DFT results

Nb3SeI3Br4 (space group P3m1, #156) by r²SCAN+rVV10 => E_form -0.97 eV per atom